Calculated properties

compound, space group, system, functional, result
rhombohedral Ti₄Hf₂C₅ (titanium hafnium carbide), R-3m, -, PBEsol, electronic DOS in a window of about ±0.4 eV centered on the Fermi energy 0.467 states/eV per atom
hexagonal B₅InP₆, P-62m, -, GFN1-xTB (tight binding), electronic DOS in a window of about ±0.4 eV centered on the Fermi energy 0.078 states/eV per atom
Mn₂Zr Laves phase, -, spins ferromagnetic, PBE, electronic DOS in a window of about ±0.4 eV centered on the Fermi energy 1.282 states/eV per atom; electron spin polarization in an energy window around EF 11.76 %; maximum atom-resolved spin moment 0.846 μB
hexagonal Lu₃Mn₃Ga₂Si (lutetium manganese gallium silicide), P-6, spins ferromagnetic, PW91, electronic DOS in a window of about ±0.4 eV centered on the Fermi energy 0.869 states/eV per atom; electron spin polarization in an energy window around EF -36.59 %; maximum atom-resolved spin moment 2.469 μB
W3TiS4Te4, Pm, -, r2SCAN, electronic DOS in a window of about ±0.4 eV centered on the Fermi energy 0.416 states/eV per atom
MnP-type PdSi, Pnma, -, revTPSS, electronic DOS in a window of about ±0.4 eV centered on the Fermi energy 0.279 states/eV per atom
Al4HfZrC5, R3m, -, AM05, electronic DOS in a window of about ±0.4 eV centered on the Fermi energy 0.158 states/eV per atom
monoclinic GeIr₄Pd₄Si₇, Pm, +1.5% shear strain between [010] and [001], r2SCAN, electronic DOS in a window of about ±0.4 eV centered on the Fermi energy 0.212 states/eV per atom; E(ε) − E(0) 0.855 meV atom⁻¹; shear component of the stress tensor 1.239 GPa
monoclinic Ti₅Cr₂N₇ (titanium chromium nitride), C2/m, C2/m order with 38% unlike pairs, PBE, electronic DOS in a window of about ±0.4 eV centered on the Fermi energy 0.424 states/eV per atom; electron spin polarization in an energy window around EF -5.95 %; maximum atom-resolved spin moment 2.271 μB
monoclinic C₂N₄Nb₃W₃, Cm, +1.5% biaxial strain in the (001) plane, r²SCAN+rVV10, electronic DOS in a window of about ±0.4 eV centered on the Fermi energy 0.155 states/eV per atom
monoclinic HfTi₇Si₈ (hafnium titanium silicide), Pm, -, PBEsol, electronic DOS in a window of about ±0.4 eV centered on the Fermi energy 0.393 states/eV per atom
monoclinic HfMo₂TiO₈ (hafnium molybdenum titanium oxide), P2/m, +1.5% uniaxial strain along [001], PBEsol, electronic DOS in a window of about ±0.4 eV centered on the Fermi energy 0.451 states/eV per atom; electron spin polarization in an energy window around EF 72.96 %; maximum atom-resolved spin moment 0.953 μB; E(ε) − E(0) 1.079 meV atom⁻¹; stress along the uniaxial loading direction (positive for tension) 1.844 GPa